Calculations on CaLaAu2Pb2 [P-3m1] with PBEsol yield a lowest optical phonon at the zone centre (negative if imaginary) of -32.54 cm⁻¹.
Calculations on LiAsO2 [P4/nmm, tetragonal] with MACE-MPA-0+D3(BJ) (machine-learned potential) yield a lowest optical phonon at the zone centre (negative if imaginary) of -387.8 cm⁻¹.